DFT results

At the r²SCAN level, a neutral vacancy on the O sublattice in rhombohedral Sr4HfIr2TaO12 [R-3] shows a vacancy-induced Δμ_tot of -0.02 μB.
At the r2SCAN+rVV10 level, a neutral vacancy on the O sublattice in hexagonal KBaPdTaO6 [P63mc] shows a vacancy-induced Δμ_tot of 0.00 μB.